Calculated properties

| compound | symmetry | functional | result |
|---|---|---|---|
| Ba2CaGe2O7 | P-42_1m, No. 113 | r²SCANh | formation energy from the elements -2.64 eV atom⁻¹ |
| RaNi2P4 | Immm, No. 71 | HSE06 | computed electronic band gap 0.00 eV |